Simulation summary

With PBE0-D3(BJ)//ωB97X-D3(BJ), we obtain for the gas-phase dissociative electron attachment e⁻ + TiF(OH) → Ti(OH) + F⁻ (remark: not checked against measurements; a ground state's spin is unsure) a thermodynamic threshold energy at 0 K of 3.21 eV. With r2SCAN, we obtain for Mg interstitial migration in gallium phosphide (GaP) (path: the lowest for long-range travel, charge +2) (remark: not checked against measurements) a lowest principal value of the elastic dipole difference, saddle point minus orientation-averaged ground state (positive = expansive) of -2.5 eV, a second-largest eigenvalue of the migration dipole tensor P_sad − ⟨Pgs⟩, ground state averaged over its orientations, positive sign for dilation of 3.8 eV and a highest principal value of the activation elastic dipole tensor (saddle point minus orientation-averaged ground state, positive for expansion) of 3.8 eV. With r2SCAN, we obtain for an O vacancy with 2 of its neighboring O swapped for 2 N, near the a-Al₂O₃/a-InGaZnO₄ interface (0.2 Å into the a-InGaZnO₄ from interface 1) (remark: one site in one model; one charge is only metastable; the same calculation in HSE06 missed its lab check) a thermodynamic charge-state transition energy (0/-1) measured from the valence band top of amorphous InGaZnO₄ of 2.87 eV, a thermodynamic charge-state transition energy (0/-2) measured from the valence band top of amorphous InGaZnO₄ of 2.48 eV and a thermodynamic charge-state transition energy (-1/-2) measured from the valence band top of amorphous InGaZnO₄ of 2.10 eV. Calculations on Ti-doped monoclinic HfO₂ (P21/c) with 6.25% of cation sites substituted (in-plane cell vectors of the polar phase's (111) plane scaled by -1% biaxial strain, own orientation of lowest energy, one special quasi-random Hf₃₀Ti₂O₆₄ cell) with r²SCAN+rVV10 (remark: the monoclinic phase is strongly distorted) yield an effective coordination of Ti atoms of 5.3, a d_mean(Ti), bond length of 1.959 angstrom, an effective coordination of Hf atoms of 6.3, a d_mean(Hf), bond length of 2.109 angstrom, an effective coordination of O atoms of 3.2 and a d_mean(O), bond length of 2.102 angstrom. Calculations on the etch step (*O)3Si(NH2) + H2O(g) → (*O)2Si(NH2)(OH) + *OH (H2O breaking the Si-O back bond) on α-cristobalite SiO₂ cut along the (101) plane and hydroxylated to 4.9 Q³ Si–OH groups per nm² (computational cell spanning 1.63 nm² in the surface plane) with HSE06-D3(BJ)//r²SCAN+rVV10 yield a calculated pre-reaction bandgap of the thin slab with surface states of 6.97 eV, an E_HOMO − E_vac of the slab before reaction of -8.25 eV, a vacuum-referenced lowest unoccupied eigenvalue of the slab prior to the step of -1.28 eV, a calculated transition-state bandgap of the thin slab with surface states of 6.41 eV and a calculated bandgap of the thin slab with surface states in the adsorbed-product configuration of 6.65 eV. With LAK, we obtain for Si on Al's site in a stack of amorphous Al2O3 between Mo(110) electrodes (3.1 Å from the electrode's outer plane at interface 1, in the amorphous Al2O3, at a site bonded to 4 O, 8.9×10¹³ per cm²) (remark: one site in one model; only its sign was checked against measurements) a ΔΦe, positive for increasing effective work function of -0.32 eV. With HSE06, we obtain for an interstitial O2 molecule in amorphous InGaZnO4 (at a site beside a void where it rests at charge 0 as a triplet O2 molecule, with O bonded to no metal, and O bonded to no metal) (remark: a learned potential made the glass; not checked against measurements, and a related check on crystals missed; one site in one model; includes a lasting rearrangement of the glass) an Ec − ε(-2/0) of 0.62 eV and an Ec − ε(-1/0) of 1.00 eV. Calculations on the reaction MoCl4* → MoCl3* + Cl* (further dissociation; following MoCl5 → MoCl4* + Cl*; the grafted Mo is bonded to four Al of the surface) on bare Al(111) (1.10 nm² cell) with r²SCAN+rVV10 (remark: not checked against measurements) yield a ΔEr (product at best site found) of 0.17 eV. Calculations on the gas-phase reaction CH2I2 → CHI2 + H with a collision-limit estimate on CCSD(T)//PBE0-D3(BJ) (remark: not checked against measurements) yield an upper-limit estimate of log10(k∞ / s⁻¹) at T = 200 °C of -27.4, an upper-limit estimate of log10(k∞ / s⁻¹) at T = 300 °C of -19.6 and an upper-limit estimate of log10(k∞ / s⁻¹) at T = 400 °C of -14.1. With ωB97M-V//ωB97X-D3(BJ), we obtain for the gas-phase dissociation Hnacnac⁺ → CH3NC(CH3)CHCCH3⁺ (rearranged) + NHMe (parent molecule: N,N'-dimethyl-2,4-pentanediimine (enamine)) (remark: not checked against measurements) an energy of dissociation at 0 K of 2.63 eV. With LAK, we obtain for Y₅Si₃H (space group P6₃/mcm) (at the r2SCAN equilibrium geometry) (remark: a lower, magnetic state may exist) a product of bulk resistivity and electron mean free path for current along a, with constant mean free path of 43.3 ×10⁻¹⁶ Ω m², a ρ₀λ product along c (constant mean free path approximation) of 21.5 ×10⁻¹⁶ Ω m² and a product of bulk resistivity and electron mean free path ρ0λ (constant λ, conductivity averaged over directions) of 32.3 ×10⁻¹⁶ Ω m². Calculations on the gas-phase reaction WOI3 → WOI2 + I with r²SCAN+rVV10//PBE0-D3(BJ) (remark: not checked against measurements) yield an enthalpy of reaction at 298 K of 254.4 kJ/mol. Calculations on the reaction CH3CO* → CH3C* + O* on Al-terminated RuAl(100) with harmonic transition-state theory on RPBE//rev-vdW-DF2 yield a log10 of the forward rate coefficient in s⁻¹ at 200 °C of 3.3, a log10 of the forward rate coefficient in s⁻¹ at 300 °C of 4.9, a log10 of the forward rate coefficient in s⁻¹ at 400 °C of 6.0 and a log10(k_rev/s⁻¹) at 300 °C, per site at unit coverages of 8.3. With HSE06, we obtain for the Clᵢ defect in 2H-MoSe₂ (space group P6₃/mmc) (remark: a lower state may be missing; this method missed its lab check) an ε(-1/+1) − Ev of 0.26 eV and an Ec − ε(-1/+1) of 1.15 eV. Calculations on an In atom (bonded to 6 O; 3.86 Å from the defect) at an O vacancy holding two H (charge 0; as two H on metals; the missing O was bonded to 1 In, 1 Ga and 1 Zn; nearest metals Zn at 1.9 Å, Ga at 1.9 Å, In at 2.3 Å, Zn at 3.4 Å and Zn at 3.5 Å) in non-crystalline In–Ga–Zn oxide with [In]:[Ga]:[Zn] = 5:1:6 with LAK on r²SCAN geometries (remark: such values missed their lab check, which had only other elements; a learned potential made the glass) yield an indium-115 quadrupolar coupling C_Q of -103 MHz. Calculations on CH₂NH* → CH₂* + NH* on Ru(101̄5) with optB88-vdW//rev-vdW-DF2 (remark: the same calculation in rev-vdW-DF2 missed its lab check) yield an intrinsic activation energy of the surface step, from the adsorbed reactant of 1.26 eV and a transition-state energy referenced to the vapour-phase reactant of -1.03 eV. Calculations on Br ligand detachment on Al-terminated Al₃Ti(110) (Al(N(CH₃)₂)Br → Al(N(CH₃)₂) + Br, all species adsorbed) with rev-vdW-DF2 (remark: this method puts whole depositions too far uphill) yield a reaction energy with each species adsorbed separately of 0.84 eV. With r2SCAN, we obtain for the Ta_Si defect in Si (q = -1, 2 unpaired spins) an isotropic on-site force constant of Ta of 15.6 eV/Å². With HSE06-D3(BJ)//r²SCAN+rVV10, we obtain for the reaction SiH2Cl2(g) → SiHCl2* + H* (dissociative adsorption) at the two atoms of one dimer (bare Ge and bare Ge) on 2×1-reconstructed clean Ge(001) (cell cross-section 2.56 nm² parallel to the surface) (remark: not checked against measurements) an adsorption energy of the reactant before it reacts (negative values mean binding) of -0.59 eV and a reaction energy relative to the separated reactants of -1.80 eV. Calculations on the hydrolytic scission of the Si–N linkage of Si(OH)₃-NH₂, a molecular model of silicon nitride, facilitated by 1,2-diaminoethane in aqueous medium (3 additional explicit water molecules, 1 M etchant, associative mechanism) with ωB97M-V/SMD//B3LYP-D4 (remark: this method missed its lab check; in ωB97M-V/SMD it lies below a neighboring minimum, so is no barrier from that side) yield a ΔG of TS2 vs. separated reactants (H transfer, 25 °C) of 1.1 kJ/mol. With RPBE, we obtain for interstitial F at the Σ7 (321)[-111] symmetric tilt grain boundary in CsCl-type NiAl (0.92 nm² per solute atom) (remark: not checked against measurements) a Rice-Wang change in cleavage work per impurity atom (negative when embrittling), impurity at its minimum-energy site on either cleaved surface of -2.71 eV. Calculations on dissociative electron ionisation of isolated C₂H₅Cl to CH₂ClCH₂⁺ + H + 2e⁻ (cation rearranged) (parent molecule: chloroethane) with PBE0-D3(BJ)//ωB97X-D3(BJ) yield a thermodynamic threshold energy at 0 K of 11.81 eV. Calculations on the model's 16 O atoms bonded to three Hf and one La in the amorphous HfO2 in a stack of bilayer of a-La₂O₃ on top of a-HfO₂ with PBEsol on HSE06 geometries (remark: atoms' shifts narrowly missed their lab check; one small model of the interface; includes this model's interface dipole) yield a site-averaged O 1s XPS binding energy shift from the mean peak position inside the amorphous La₂O₃ (initial-state approximation) of 0.92 eV, a lowest value of the initial-state O 1s core-level shift (CLS) with the mean line inside the a-La₂O₃ layer taken as zero of 0.53 eV and a maximum initial-state O 1s core-level shift relative to the mean line inside the amorphous La₂O₃ of 1.52 eV. Calculations on the surface reaction CH₂NCH_ads → CH₂NC_ads + H_ads on NiSi(010) terminated by both Ni and Si atoms (axis convention b < a < c) with harmonic transition-state theory on rev-vdW-DF2 (remark: this method missed its lab check on barriers) yield a log10 of the forward rate coefficient in s⁻¹ at 200 °C of 2.0, a log10 of the forward rate coefficient in s⁻¹ at 300 °C of 4.0, a log10 of the forward rate coefficient in s⁻¹ at 400 °C of 5.4 and a log10(k_rev/s⁻¹) at 300 °C, per site at unit coverages of 6.4.